DFT (PBEsol) predicts that ScNbB3 in Cmcm has a bulk modulus K of 235 GPa.

r2SCAN meta-GGA gives Mg3Te2Se in Immm a bulk modulus K of 54 GPa.

EAM (force field) predicts that PtNi3Cu2Al4 in P3m1 has a bulk modulus K of 91 GPa.

PET-MAD-S 1.6 (machine-learned potential) predicts that HfV3In2C2 in P3m1 has a bulk modulus K of 131 GPa.

SevenNet-0 (machine-learned potential) predicts that PdNi3In6 in P3m1 has a bulk modulus K of 96 GPa.

MACE-MPA-0 (machine-learned potential) predicts that IrNi2AgO6 in R3 has a bulk modulus K of 145 GPa.

r2SCAN meta-GGA gives CaAg2Sn in Pmmn (remark: doubtful: it relaxed to a cell whose proportions differ from the given one's by over 8%) a bulk modulus K of 41 GPa.

DFT (PBEsol) gives CuInSeS in Cc a bulk modulus K of 69 GPa.

r2SCAN meta-GGA predicts that BaTa2O6 in P-31m has a bulk modulus K of 98 GPa.

MACE-MPA-0 (machine-learned potential) predicts that Fe3Pt6MnNi2 in C2/m (remark: not the ground state) has a bulk modulus K of 200 GPa.

DFT (PBEsol) predicts that Ca2ScMoO6 in C2/m has a bulk modulus K of 164 GPa.

CHGNet 0.3.0 (machine-learned potential) gives Y2NiZnO6 in R-3 a bulk modulus K of 159 GPa.